Calculated properties

[r²SCAN] Ga₃Au₄Sr₂Sb in P4̄m2, No. 115: interband ε2 (0.5 eV) = 67, interband ε2 (0.75 eV) = 38, interband ε2 (1 eV) = 34, interband ε2 (1.25 eV) = 30, interband ε2 (1.5 eV) = 21, interband ε2 (2 eV) = 17
[r2SCAN+rVV10] Ca₃Ba₂Sb₄ in P2₁/c, No. 14: elastic constant (C46) = 0.8 GPa
[r²SCAN] Au₂RuZr in P4/mmm, No. 123: colour CIELAB (L*) = 85, colour CIELAB (a*) = -1, colour CIELAB (b*) = -3, colour CIELAB (C*) = 3
[r²SCAN] Mg3RhAu2 in P4/mmm: width of hyperbolic range = 0.00 eV, mean interband ε2 from 800 to 2500 nm = 47
[r²SCAN] Pt₃PdRh₂ in P4/mmm, No. 123: log moment slope with log volume = 4.89, hydrostatic bulk modulus = 245 GPa
[r²SCAN] PtCu₂Y₂Ba₃O₁₀ in C2/m, No. 12: elastic constant (C11) = 238 GPa, elastic constant (C12) = 77.6 GPa, elastic constant (C13) = 87.8 GPa, elastic constant (C22) = 219 GPa, elastic constant (C23) = 62.9 GPa, elastic constant (C33) = 159 GPa
[r²SCAN] RuNdBa₂O₆ in C2/m, No. 12: electron mass (normal to the bc plane) = 0.59 m_e, electron mass (along c) = 1.1 m_e, electron mass (along b) = 1.2 m_e
[r²SCAN] MgSrAsF in P4/nmm, No. 129: mean Bader basin volume (Sr) = 18.3 Å³, mean Bader basin volume (Mg) = 6.4 Å³, mean Bader basin volume (As) = 43.6 Å³, mean Bader basin volume (F) = 14.8 Å³
[r2SCAN+U] maricite NaMnPO4 in Pnma: mean electron effective mass = 0.50 m_e
[r²SCAN] AgDyGe in P6̄2m, No. 189: interband ε2 (3 eV) = 22, interband ε2 (5 eV) = 7.5
[r²SCAN] CoCeGe in P4/nmm, No. 129: field gradient Vzz (Co) = -2.92 ×10²¹ V/m², field gradient's asymmetry (Co) = 0.00, quadrupole coupling size (Co) = 29.6 MHz, highest NQR line (Co) = 6.35 MHz, field gradient Vzz (Ge) = 1.15 ×10²¹ V/m², field gradient's asymmetry (Ge) = 0.00
[r²SCAN] ZnMgSr₃ in Cmcm, No. 63: mean Bader basin volume (Sr) = 29.1 Å³, mean Bader basin volume (Mg) = 50.6 Å³, mean Bader basin volume (Zn) = 49.6 Å³
[r²SCAN] SrPd3Ga2 in P6/mmm: mean Bader basin volume (Sr) = 18.6 Å³, mean Bader basin volume (Pd) = 20.9 Å³, mean Bader basin volume (Ga) = 14.7 Å³
[r²SCAN] MnMgY₂C in P4/mmm, No. 123: states at the Fermi level = 0.43 per eV per atom
[r²SCAN] AlZn₂CuSe₄ in I4̄2m, No. 121: r2SCAN gap without the coupling = 1.47 eV
[r²SCAN] Rh₃SrSi₂ in Imma, No. 74: elastic constant (C11) = 313 GPa, elastic constant (C12) = 101 GPa, elastic constant (C13) = 115 GPa, elastic constant (C22) = 264 GPa, elastic constant (C23) = 77.1 GPa, elastic constant (C33) = 264 GPa
[r2SCAN+U+rVV10] RbSrMnI5 in C2/c: field gradient Vzz (Rb) = 3.53 ×10²¹ V/m², field gradient's asymmetry (Rb) = 0.27, quadrupole coupling size (Rb) = 11.4 MHz, highest NQR line (Rb) = 5.77 MHz, field gradient Vzz (Sr) = -4.84 ×10²¹ V/m², field gradient's asymmetry (Sr) = 0.18
[r2SCAN with spin–orbit coupling] ordered Mg₀.₅Hg₀.₅Se in P3m1, No. 156: r2SCAN gap with the coupling = 0.65 eV
[r2SCAN+rVV10] BiSnNi in R3̄m, No. 166: field gradient Vzz (Ni) = 0.64 ×10²¹ V/m², field gradient's asymmetry (Ni) = 0.00, quadrupole coupling size (Ni) = 2.52 MHz, highest NQR line (Ni) = 1.26 MHz, field gradient Vzz (Sn) = 7.40 ×10²¹ V/m², field gradient's asymmetry (Sn) = 0.00
[r²SCAN] In₃Ir₂ZrY₂ in Amm2, No. 38: plasma frequency = 3.60 eV, rms Fermi velocity = 4.43 ×10⁵ m/s, resistivity times mean free path = 18.7 ×10⁻¹⁶ Ω m², lowest plasma frequency = 2.81 eV, highest plasma frequency = 4.72 eV, resistivity times mean free path along best axis = 12.4 ×10⁻¹⁶ Ω m²
[r²SCAN] CrNb in Pm3̄m, No. 221: formation energy = 0.17 eV/atom
[r²SCAN] CaNiRuP2 in I-4m2: quadrupole coupling size (Ni) = 5.89 MHz, highest NQR line (Ni) = 2.95 MHz, field gradient Vzz (Ru) = -2.28 ×10²¹ V/m², field gradient's asymmetry (Ru) = 0.00, quadrupole coupling size (Ru) = 25.3 MHz, highest NQR line (Ru) = 7.59 MHz
[r²SCAN] Ga₃CuTi₁₂ in P4/mmm, No. 123: mean Bader charge (Ti) = 0.58 e, mean Bader charge (Cu) = -1.80 e, mean Bader charge (Ga) = -1.71 e
[r²SCAN] HfCr2 in P63/mmc: states at the Fermi level per eV per atom of its element (Hf 5d) = 0.29, states at the Fermi level per eV per atom of its element (Cr 3d) = 0.61
[r²SCAN] Rh₄La₂Ge₃Sb in P4̄m2, No. 115: shear modulus = 48.1 GPa, Young's modulus = 129 GPa, Poisson ratio = 0.34, density = 8.83 g/cm³, hydrostatic bulk modulus = 136 GPa, universal anisotropy index = 0.26
[r²SCAN] In₃Ta₂Y₄C₃ in C2/c, No. 15: field gradient Vzz (Ta) = 19.1 ×10²¹ V/m², field gradient's asymmetry (Ta) = 0.22, quadrupole coupling size (Ta) = 1467 MHz, highest NQR line (Ta) = 313 MHz
[r²SCAN] Ga₄PdRh₂Y in R3̄m, No. 166: colour CIELAB (L*) = 76, colour CIELAB (a*) = 2, colour CIELAB (b*) = 7, colour CIELAB (C*) = 7
[r2SCAN with spin–orbit coupling] W₂Rb₂O₇ in Pbam, No. 55: valence spin splitting = 0.00 meV, valence spin splitting coefficient α = 0.00 eV Å, conduction spin splitting = 0.00 meV, conduction spin splitting coefficient α = 0.00 eV Å
[r²SCAN] RhCuRb₂F₆ in Fm3̄m, No. 225: mean electron effective mass = 1.30 m_e
[r²SCAN] In₃Sc₅Ca in P6₃/mcm, No. 193: shear modulus = 42.0 GPa, Young's modulus = 103 GPa, Poisson ratio = 0.23, density = 4.67 g/cm³, hydrostatic bulk modulus = 61.9 GPa, universal anisotropy index = 0.07
[r²SCAN] Ga₄Au₃RhCa₂ in P4̄m2, No. 115: states at Fermi level with spin-orbit coupling = 0.34 per eV per atom
[r²SCAN] ErLaS₃ in Pnma, No. 62: electron mass (along b) = 0.39 m_e, electron mass (along a) = 0.54 m_e, electron mass (along c) = 0.54 m_e